Calculated properties

| Crystal | Symmetry | Theory | Result |
|---|---|---|---|
| C7H12ClNO3S | P-1 | r2SCAN+rVV10 | hole effective mass at 7 degrees from the crystallographic a direction 2.6 m0; m* of holes at 20° from the normal to (001) 5.2 m0; hole effective mass m_h* at 25° to the [01−1] axis 45 m0 |
| Ru3Ba2O8 | C2/m, No. 12 | r2SCAN | hole effective mass along the c axis 4.4 m0; hole eff. mass (b direction) 9.5 m0 |
| Ta2MnS6 | P-1, No. 2 | r2SCAN+rVV10 | hole effective mass m_h* at 12° to the [11−1] axis 0.94 m0; hole effective mass at 28 degrees from the crystallographic a direction 2.8 m0; hole effective mass m_h* at 16° to the [1−1−1] axis 10 m0 |
| PdCsP2O7 | C2, No. 5 | r2SCAN | hole effective mass along [100] 10 m0; hole eff. mass (b direction) 22 m0 |